r²SCAN run on cubic LiFeGa2 (space group #225) finished: formation energy = -0.14 eV per atom
r2SCAN+D4 run on Ge3As2Se6 (space group R-3m) finished: formation energy = -0.12 eV per atom
r2SCAN+rVV10 run on GeV2S5 (space group R-3m) finished: formation energy = -0.79 eV per atom
r²SCAN run on UReO6 (space group P-3) finished: formation energy = -2.47 eV per atom
r²SCAN run on tetragonal Ti3Fe2N2 (space group #139) finished: formation energy = -1.08 eV per atom
r2SCAN+rVV10 run on tetragonal KCu2As (space group #141) finished: formation energy = -0.11 eV per atom
r2SCAN+U+rVV10 run on rhombohedral iron tribromide (space group #167) finished: formation energy = -0.57 eV per atom; vs measured: FeBr3 (R-3): formation enthalpy = -64.1 kcal/mol (298 K)
r²SCAN run on monoclinic Co4NiIr5 (space group #10) finished: formation energy = 0.06 eV per atom
r2SCAN+rVV10 run on monoclinic MgZn2Ga2P4 (space group #8), no spin finished: formation energy = -0.44 eV per atom
r²SCAN run on Fe3GaC (space group R-3m) finished: formation energy = 0.03 eV per atom
r2SCAN+rVV10 run on monoclinic MoSiO5 (space group #9) finished: formation energy = -2.46 eV per atom
r2SCAN+rVV10 run on Ga2Sn2O3 (space group P2/m) finished: formation energy = -1.36 eV per atom